Computed values

[PBEsol+D3(BJ)] K3RbSr4Bi4 in No. 107 (remark: doubtful: it includes the strain energy of another functional's geometry): alloy formation enthalpy from the P4/nmm parent compounds RbSrBi and KSrBi = 0.681 meV/atom
[PBEsol+D3(BJ)] KRbSr2Bi2 in No. 99 (remark: doubtful: it includes the strain energy of another functional's geometry): alloy formation enthalpy from the P4/nmm parent compounds RbSrBi and KSrBi = 1.101 meV/atom